At the PBEsol on HSE06 geometries level, an oxygen–tin divacancy (V(O)–V(Sn)) in tetragonal rutile stannic oxide (charge -1, spin 1/2, about C1 symmetry, nucleus: Sn with 6 O at 1.97 to 2.10 Å, 5.04 Å from the atom with the most spin) (remark: the isotropic part lacks core polarization) shows an isotropic ¹¹⁹Sn hyperfine coupling a of 56.2 MHz and an axial ¹¹⁹Sn hyperfine coupling b (A∥ = a + 2b) of -0.72 MHz.